Q: What does PBEsol on HSE06+D3(BJ) geometries give for an O dangling bond (backed by two Hf) with Cl in place of the O (charge 0; 1.0 Å into the amorphous HfO2 from the interface; nearest its centre are Cl at 0.0 Å, Hf at 2.4 Å and Hf at 2.7 Å) in a stack of a-HfO2-coated WS2 monolayer (remark: atoms' shifts narrowly missed their lab check; one small model of the interface)?
A: The initial-state Hf 4f binding energy shift due to the defect, for a single atom 2.4 Å from the defect centre is -0.04 eV, the initial-state Hf 4f binding energy shift due to the defect, for a single atom 2.7 Å from the defect centre is 0.02 eV, the initial-state O 1s binding energy shift due to the defect, for a single atom 2.8 Å from the defect centre is 0.00 eV, the initial-state O 1s binding energy shift due to the defect, for a single atom 3.0 Å from the defect centre is 0.09 eV, the initial-state S 2p binding energy shift due to the defect, for a single atom 3.1 Å from the defect centre is -0.12 eV and the initial-state O 1s binding energy shift due to the defect, for a single atom 3.1 Å from the defect centre is -0.05 eV.

Q: What does PBEsol on r²SCAN geometries give for interstitial O (1.9 Å into the monoclinic HfO2(001) from the electrode's outer plane; nearest its centre are O at 0.0 Å, Al at 1.9 Å and Hf at 2.0 Å) in a stack of Ti3AlC–monoclinic HfO2–Ti3AlC junction with all three layers (001)-oriented (remark: atoms' shifts narrowly missed their lab check; one small model of the interface; the stack's own moments are left out)?
A: The initial-state Hf 4f binding energy shift due to the defect, for a single atom 3.8 Å from the defect centre is -0.05 eV.